First-principles data

Task: estimate the the Bethe-Salpeter equation (on r²SCAN's bands) result for CaNbO2N in Cc.
Answer: S_1 exciton binding energy (BSE) 0.398 eV and energy offset ΔE of the lowest optically bright exciton from the lowest singlet state 112 meV

Q: What does the Bethe-Salpeter equation (on r²SCAN's bands) give for Rb3GeO3 in C2/m?
A: The S_1 exciton binding energy (BSE) is 0.887 eV, the energy offset ΔE of the lowest optically bright exciton from the lowest singlet state is 238 meV, the offset above S_1 of the lowest singlet exciton that is not optically dark is 238 meV, the total oscillator strength f_tot of the first bright exciton is 0.90 per nm³, the polarization-maximized oscillator strength of the lowest bright excitonic transition is 2.7 per nm³ and the singlet–triplet energy gap ΔE_ST is 56.6 meV.

Q: What does the Bethe-Salpeter equation (on r²SCAN's bands) give for ScNaAs2O7 in C2 (gap: G0W0)?
A: The S_1 exciton binding energy (BSE) is 1.076 eV, the energy offset ΔE of the lowest optically bright exciton from the lowest singlet state is 0.000 meV, the offset above S_1 of the lowest singlet exciton that is not optically dark is 0.000 meV, the total oscillator strength f_tot of the first bright exciton is 0.28 per nm³, the polarization-maximized oscillator strength of the lowest bright excitonic transition is 0.8 per nm³ and the singlet–triplet energy gap ΔE_ST is 325.3 meV.

Q: What does the Bethe-Salpeter equation (on r²SCAN's bands) give for GeNF in Pca21?
A: The S_1 exciton binding energy (BSE) is 0.456 eV, the energy offset ΔE of the lowest optically bright exciton from the lowest singlet state is 0.000 meV, the total oscillator strength f_tot of the first bright exciton is 0.44 per nm³ and the singlet–triplet energy gap ΔE_ST is 230.7 meV.

Task: estimate the the Bethe-Salpeter equation (on r²SCAN's bands) result for KNH2 in P21/m.
Answer: S_1 exciton binding energy (BSE) 0.959 eV, energy offset ΔE of the lowest optically bright exciton from the lowest singlet state 0.000 meV, total oscillator strength f_tot of the first bright exciton 1.40 per nm³, polarization-maximized oscillator strength of the lowest bright excitonic transition 4.2 per nm³ and singlet–triplet energy gap ΔE_ST 253.0 meV

Q: What does the Bethe-Salpeter equation (on r²SCAN's bands) give for S3O8 in P1 (gap: G0W0)?
A: The S_1 exciton binding energy (BSE) is 3.100 eV, the energy offset ΔE of the lowest optically bright exciton from the lowest singlet state is 0.000 meV, the total oscillator strength f_tot of the first bright exciton is 0.40 per nm³, the polarization-maximized oscillator strength of the lowest bright excitonic transition is 1.2 per nm³ and the singlet–triplet energy gap ΔE_ST is 1112.5 meV.

Q: What does the Bethe-Salpeter equation (on r²SCAN's bands) give for Be2K2O3 in I2_13 (gap: G0W0)?
A: The S_1 exciton binding energy (BSE) is 0.999 eV, the energy offset ΔE of the lowest optically bright exciton from the lowest singlet state is 447 meV, the offset above S_1 of the lowest singlet exciton that is not optically dark is 447 meV and the singlet–triplet energy gap ΔE_ST is 105.9 meV.

Task: estimate the the Bethe-Salpeter equation (on r²SCAN's bands) result for In3LiBr6 in P2_1/c (gap: HSE06).
Answer: S_1 exciton binding energy (BSE) 0.397 eV, offset above S_1 of the lowest singlet exciton that is not optically dark 0.000 meV and singlet–triplet energy gap ΔE_ST 45.2 meV